First-principles data

Mg1 Pd1 Sm1 [#189]
functional: r2SCAN
magnesium electric field gradient (Vzz): 0.43 ×10²¹ V/m²
quadrupole asymmetry parameter for magnesium: 0.61
modulus of the magnesium nuclear quadrupole coupling e²Qq/h: 2.06 MHz
frequency of the uppermost Mg NQR line: 0.581 MHz

C5H4N2O3S2 [#2]
functional: r2SCAN+rVV10
energy separation ΔE to the next valence band: 0.32 eV